Calculated properties

[HSE06] baddeleyite (ZrO₂), complex of a vacant O site and a Cl substitutional on O, charge +2, spin 1/2, on the O site with 3 Zr at a mean 2.09 Å and the O site with 3 Zr at a mean 2.09 Å, about C1 symmetry, nucleus: Cl with 4 Zr at 2.43 to 3.01 Å and 4 O at 2.70 to 2.77 Å, part of the defect, 3.88 Å from the atom with the most spin (remark: the isotropic part lacks core polarization; in a test radical the isotropic part was over 25% off the all-electron value): ³⁵Cl isotropic HFCC = 37.1 MHz, anisotropic ³⁵Cl hyperfine parameter b (A∥ = a + 2b) = 3.66 MHz
[HSE06] alpha-Al₂O₃ (R3̄c, no. 167), complex of a La substitutional on Al and a Cl substitutional on O, charge 0, spin 1/2, about C1 symmetry, nucleus: Cl with 3 Al at 2.13 to 2.25 Å and 1 La at 2.61 Å, part of the defect, 2.61 Å from the atom with the most spin (remark: this charge is never the stable one; the isotropic part lacks core polarization; in a test radical the isotropic part was over 25% off the all-electron value): ³⁵Cl isotropic HFCC = -2.15 MHz, anisotropic ³⁵Cl hyperfine parameter b (A∥ = a + 2b) = -0.64 MHz